First-principles data

Compound & System & Theory & Remark & Result \\
\hline
a P vacancy near the interface of pseudomorphic In0.5Ga0.5P on GaAs(001) & 3.5 Å into the In0.5Ga0.5P from interface 1, at a site bonded to 2 Ga + 2 In & hybrid DFT (HSE06) & one site in one model; one charge is only metastable; includes a wider rearrangement of the stack; this method missed its lab check; includes rebonding & vertical trap level above EV of GaAs, charge state -1 → -2 1.68 eV; E_relax after vertical transition (-1 → -2) 0.30 eV; vertical trap level above EV of GaAs, charge state -2 → -1 0.88 eV; E_relax after vertical transition (-2 → -1) 0.49 eV; configuration coordinate displacement ΔQ for the -1/-2 transition 11.0 amu^½ Å \\
interstitial H near the interface of Al2O3 on As-terminated GaAs(001) & 2.4 Å into the GaAs from interface 2, the lower As-terminated (001) face of GaAs against Al2O3, bonded to 1 As at charge +1, bonded to 1 Ga at charge -1 & hybrid DFT (HSE06) & one site in one model; one charge is only metastable; its depth differs with its charge; this method missed its lab check; includes rebonding & vertical trap level above EV of GaAs, charge state 0 → +1 0.39 eV; E_relax after vertical transition (0 → +1) 1.75 eV; configuration coordinate displacement ΔQ for the +1/0 transition 11.9 amu^½ Å \\